Within optB88-vdW//r2SCAN+rVV10, tricarbonyl(1,3-cyclohexadiene)ruthenium adsorbed on a full inhibitor layer of butanethiol (bound by BuSH → C4H9S* + ½ H2; 5.7 per nm²) on Ru(0001) (clean surface) (in-plane cell area 1.57 nm²) (remark: not checked against measurements) is found to have an adsorption energy of the intact molecule, negative when bound of -0.61 eV.
Bis(ethylbenzene)molybdenum adsorbed on a-SiO₂ with an OH site density of 4.1 sites/nm² (in-plane cell area 1.45 nm²) was studied in HSE06-D3(BJ)//r2SCAN+rVV10 (remark: not checked against measurements; one patch of a glass that a learned potential made; the slab has a lower form), where its adsorption energy of the intact molecule, negative when bound equals -1.32 eV.
Within r2SCAN+rVV10, (2,4-dimethylpentadienyl)(ethylcyclopentadienyl)ruthenium adsorbed on amorphous Si3N4 with 4.3 NH2 and 4.3 NH per nm² (1.16 nm² cell) (remark: not checked against measurements; one patch of a glass that a learned potential made; the slab has a lower form) is found to have an adsorption energy of the intact molecule, negative when bound of -0.96 eV.
Within r2SCAN+rVV10, (cyclopentadienyl)tris(dimethylamido)hafnium adsorbed on a full inhibitor layer of benzotriazole (bound by benzotriazole → C6H5N3*; 2.0 per nm²), less one molecule per cell, on W(110) (clean surface) (in-plane cell area 1.48 nm²) (remark: not checked against measurements) is found to have an adsorption energy of the intact molecule, negative when bound of -2.42 eV.
Within optB88-vdW//r2SCAN+rVV10, H2O adsorbed on a full inhibitor layer of (diethylamino)trimethylsilane (bound by SiMe3(NEt2) + H* → SiC3H9* + C4H11N; 2.5 per nm²) on amorphous HfO2 with 6.7 OH per nm² (1.19 nm² cell) (remark: r2SCAN+rVV10 missed its lab check on layers' densities and losses; one patch of a glass that a learned potential made) is found to have an adsorption energy of the intact molecule, negative when bound of -0.81 eV.
Bis(ethylcyclopentadienyl)ruthenium adsorbed on a full inhibitor layer of 1,3-dimethylimidazol-2-ylidene (bound by IMe → C5H7N2* + ½ H2; 3.4 per nm²) on bare TiN(100) (1.78 nm² cell) was studied in rev-vdW-DF2//r2SCAN+rVV10 (remark: not checked against measurements; its electronic state is in doubt), where its adsorption energy of the intact molecule, negative when bound equals -0.68 eV.
Within rev-vdW-DF2//r2SCAN+rVV10, H2O adsorbed on a full inhibitor layer of methanethiol (bound by MeSH → CH3S* + ½ H2; 6.1 per nm²) on Cu(111) (clean surface) (in-plane cell area 1.48 nm²) (remark: r2SCAN+rVV10 missed its lab check on layers' densities and losses) is found to have an adsorption energy of the intact molecule, negative when bound of -0.24 eV.
Within optB88-vdW//r2SCAN+rVV10, C6H6 adsorbed on a-Al₂O₃ with an OH site density of 7.2 sites/nm² (in-plane cell area 1.11 nm²) (remark: not checked against measurements; includes a surface proton's move; one patch of a glass that a learned potential made; the slab has a lower form) is found to have an adsorption energy of the intact molecule, negative when bound of -0.76 eV.